DFT results

* tetragonal Sc₄HfN₄ (I4/m), Zr_Hf, 1-in-4 replacement: MS-PBEl density of states N(E) averaged over approximately E_F ± 0.4 eV 0.319 states/eV per atom
* Au5Ag4In2 (Pbam): r²SCAN+D3(BJ) density of states N(E) averaged over approximately E_F ± 0.4 eV 0.272 states/eV per atom
* monoclinic CoPtCu₃ (Cm): r²SCAN+rVV10 density of states N(E) averaged over approximately E_F ± 0.4 eV 0.474 states/eV per atom, degree of spin polarisation around E_F -34.94 %, highest spin magnetic moment among all atomic sites 2.011 μ_B
* Sc2TiRu3Si3 (Cm), As substituting for Si (next to 3 Ru, 4 Sc and 2 Ti), 1 in 9: r²SCAN density of states N(E) averaged over approximately E_F ± 0.4 eV 0.395 states/eV per atom
* tetragonal Y₂Ni₄ZnAs₃ (P4̄m2): LDA density of states N(E) averaged over approximately E_F ± 0.4 eV 0.562 states/eV per atom
* trigonal BaYP₂O₈ (P3̄m1), S_P, 1-in-6 replacement: PBEsol density of states N(E) averaged over approximately E_F ± 0.4 eV 0.650 states/eV per atom
* orthorhombic Sr₂CaPd₄Sb₃ (C222), Au_Pd (site 2 of 3), 1-in-12 replacement: HSE06 density of states N(E) averaged over approximately E_F ± 0.4 eV 0.329 states/eV per atom
* PtCu3 (I4/mmm), Au substituting for Cu (site 2 of 2), 1 in 24: optB88-vdW density of states N(E) averaged over approximately E_F ± 0.4 eV 0.351 states/eV per atom
* monoclinic Pt₃Cu₂In (C2/m), Pd_Pt (next to 6 Cu, 2 In and 4 Pt), 1-in-18 replacement: WC density of states N(E) averaged over approximately E_F ± 0.4 eV 0.397 states/eV per atom
* monoclinic Mo₁₂PtAg₂Al (P2/m), neutral Mo_Ag (site 2 of 2), supercell of 32 atoms: r²SCAN density of states N(E) averaged over approximately E_F ± 0.4 eV 0.748 states/eV per atom
* cubic CrIrGa₂ (Fm3̄m): PBEsol density of states N(E) averaged over approximately E_F ± 0.4 eV 0.635 states/eV per atom, degree of spin polarisation around E_F -28.10 %, highest spin magnetic moment among all atomic sites 2.795 μ_B
* Nb3Mo3CN5 (P3m1), P substituting for C, 1 in 4: r²SCAN+D3(BJ)-ATM+SOC density of states N(E) averaged over approximately E_F ± 0.4 eV 0.436 states/eV per atom
* orthorhombic InAlAs₂ (Amm2), Pb_In (8-fold site), 1-in-12 replacement: HSE03 density of states N(E) averaged over approximately E_F ± 0.4 eV 0.274 states/eV per atom
* hexagonal MoPt₃Pd₃ (P6₃/m): HSE06 density of states N(E) averaged over approximately E_F ± 0.4 eV 0.525 states/eV per atom
* cubic CuCr₂O₄ (cupric chromite) (Fd3̄m), neutral Cu_Cr, supercell of 28 atoms: r²SCAN (remark: doubtful) density of states N(E) averaged over approximately E_F ± 0.4 eV 0.462 states/eV per atom, degree of spin polarisation around E_F 99.18 %, net spin magnetic moment per cell 15 μ_B, highest spin magnetic moment among all atomic sites 2.447 μ_B
* cubic RuRh₇ (Fm3̄m), neutral V_Rh (next to 10 Rh and 2 Ru), supercell of 32 atoms: r²SCAN density of states N(E) averaged over approximately E_F ± 0.4 eV 1.300 states/eV per atom